Task: estimate the SevenNet-0 (machine-learned potential) result for Ba4CuAg7 (space group Fmm2).
Answer: average volume per atom 30 Å³ per atom

Q: What does DFT-LDA give for Ca3Al2Se6 (space group R3)?
A: The average volume per atom is 26 Å³ per atom.

Q: What does HSE give for TaGaP (space group P4/nmm)?
A: The average volume per atom is 16 Å³ per atom.

Q: What does PET-OMat-S (machine-learned potential) give for MgCd2O3 (space group P-3m1) (-1.5% biaxial strain in the (0001) plane)?
A: The average volume per atom is 12 Å³ per atom.